Simulation summary

Mo3CrCN3 (P3m1, no. 156), oxygen replacing carbon, substitution level 1/4 by revTPSS (remark: doubtful: it includes the strain energy of another functional's geometry) => substitutional energy -1.19 eV
CaMg3O8 (R-3, no. 148), strontium replacing magnesium, substitution level 1/12 by PET-OMAD-S+D3(BJ) (machine-learned potential) => substitutional energy -0.10 eV
GaAl4As3Sb2 (Cm, no. 8), tin replacing antimony (site 1 of 2), substitution level 1/6 by MACE-MPA-0 (machine-learned potential) => substitutional energy 0.83 eV
K2NaCl3 (P-3m1, no. 164), barium replacing potassium, substitution level 1/8 by SevenNet-l3i5+D3(BJ) (machine-learned potential) => substitutional energy -1.54 eV
Mg3Zn2CdO6 (P31m, no. 157), copper replacing zinc, substitution level 1/6 by PBEsol => substitutional energy 2.70 eV
Si7C (P-43m), P substituting for Si (next to 1 C), 1 in 28 by MACE-MPA-0 (machine-learned potential) => substitutional energy -0.19 eV
ZrTiSe3Te (Pm, no. 6), tin replacing titanium, substitution level 1/4 by SevenNet-0 (machine-learned potential) (remark: doubtful: it includes the strain energy of another functional's geometry) => substitutional energy 2.07 eV
Ba3HfZr2O9 (P4/mmm, no. 123), strontium replacing barium (site 1 of 2), substitution level 1/6 by PET-OMat-S (machine-learned potential) => substitutional energy 0.07 eV
Ga4AsP3 (P-43m, no. 215), germanium replacing arsenic, substitution level 1/4 by PBEsol => substitutional energy 1.28 eV
Sn3Ge2Si (P3m1), As substituting for Sn (next to 3 Ge and 1 Sn), 1 in 12 by vdW-DF-cx (remark: doubtful: it includes the strain energy of another functional's geometry) => substitutional energy 0.51 eV
Y2Sc2InN5 (R3m, no. 160), lead replacing indium, substitution level 1/4 by r2SCAN (remark: doubtful) => substitutional energy 2.50 eV
zinc-blende ZnS (F-43m, no. 216), phosphorus replacing sulfur, substitution level 1/16 by SCAN (remark: doubtful: it includes the strain energy of another functional's geometry) => substitutional energy 2.68 eV